First-principles data

Crystal; Case; Functional; Remark; Result
beta-Si₃N₄; titanium incorporated on the silicon sublattice next to carbon incorporated on the silicon sublattice, net spin 0 μB at charge -2 and 1 μB at charge -3, in a metastable form at charge -2; HISS; "it has rearranged away from the named sites; such barriers missed their lab check, and real ones can be far lower"; "classical capture barrier from the configuration-coordinate curves (electron capture at charge -2) 0.49 eV; Marcus capture barrier (electron capture at charge -2) 0.49 eV"
wurtzite ZnO; phosphorus incorporated on the oxygen sublattice, net spin 1 μB at charge 0 and 0 μB at charge -1; HISS; "the carrier changes its orbital on the way; such barriers missed their lab check, and real ones can be far lower"; "classical capture barrier from the configuration-coordinate curves (electron capture at charge 0) 0.04 eV; Marcus capture barrier (electron capture at charge 0) 0.05 eV; Marcus capture barrier (hole capture at charge -1) 0.84 eV"